{"compound": "Na2 S3 Sb2 Te1", "space_group": "Cm", "method": "MS2", "remark": "doubtful", "hole effective mass m_h* harmonically averaged over directions [mₑ]": 0.676}
{"compound": "Cd2 Mg1 O4 Zn1", "space_group": "P-4m2", "system": "1 + 1 superlattice", "method": "DFT-PBEsol", "hole effective mass m_h* harmonically averaged over directions [mₑ]": 0.298, "G_Hill [GPa]": 26.89, "Young's modulus (Voigt–Reuss–Hill average) [GPa]": 74.94, "C11 [GPa]": 168.4, "C12 [GPa]": 70.62, "C13 [GPa]": 109.4}
{"compound": "In2GaSb3", "space_group": "P3m1", "method": "DFT (r2SCAN)", "electronic density of states near the Fermi level (within about 0.4 eV) [states/eV per atom]": 0.037}
{"compound": "Bi2 Se1 Te2", "system": "2D sheet, two layers, turned 180°, Te over Se", "method": "rev-vdW-DF2", "remark": "doubtful", "ionization potential (IP) [eV]": 5.94}
{"compound": "Nb1 S1 Se1", "system": "2D sheet", "method": "DFT (LDA)", "remark": "doubtful", "work function [eV]": 6.07}
{"compound": "Ga1 In1 S2", "system": "2D sheet, two layers, turned 180°, S over Ga", "method": "PBE+D3(BJ)", "remark": "doubtful", "ionization potential (IP) [eV]": 5.69}
{"compound": "Al2 S1 Se1", "system": "2D sheet, two layers, parallel, Se over a hollow", "method": "PBE+D3(BJ)", "remark": "doubtful", "ionization potential (IP) [eV]": 5.83}
{"compound": "Hf1 N4 Ti1 Zr2", "space_group": "P-6m2", "system": "3 + 3 superlattice", "method": "DFT-PBE", "volume per atom [Å³/atom]": 11.4}